{"formula": "unsupported (001) nanosheet comprising 12 cationic layers of orthorhombic Pca21-ZrO2", "case": "P ∥ c, OH⁻(ads) on the P+ face and H⁺(ads) on the P− face, 1 of each per 27 Å² cell", "xc": "r²SCAN+rVV10", "remark": "not checked against measurements", "diagonal component of the surface stress tensor along the 5.06 Å cell edge (tension positive) [N/m]": 2.37, "surface stress perpendicular to the 5.06 Å cell edge (tensile positive) [N/m]": -0.06, "unsigned shear surface stress along the cell's 5.06 Å side [N/m]": 2.35}
{"formula": "vacuum-separated Hf0.5Zr0.5O2 (112) slab containing 8 cation planes and constructed from the tetragonal structure (space group P42/nmc)", "case": "2 O replaced (2 F for each) per 37 Å² surface cell per side, layer-by-layer Hf/Zr ordering, indices of the 3.6 × 3.6 × 5.2 Å bulk cell", "xc": "r²SCAN+rVV10", "remark": "not checked against measurements", "diagonal component of the surface stress tensor along the 5.06 Å cell edge (tension positive) [N/m]": -1.19, "surface stress perpendicular to the 5.06 Å cell edge (tensile positive) [N/m]": -0.41, "unsigned shear surface stress along the cell's 5.06 Å side [N/m]": 0.05}